Calculated properties

Crystal; Space group; System; Theory; Computed energy gap [eV]; measured
monoclinic CdGeI4; C2/m, No. 12; at p = 8 GPa; r2SCANh; 2.2; -
tetragonal MgHgPb2As4; I-4, No. 82; -; optB86b-vdW; 0.0; -
monoclinic Hf3Ru4N7; C2/m, No. 12; -; DFT-PBEsol; 0.0; -
hexagonal gadolinium(III) oxide; -; +1.5% biaxial strain parallel to (10-10), zero out-of-plane strain; optB86b-vdW+U+SOC; 3.8; unstrained Gd2O3 (Ia-3): band gap = 5.2 eV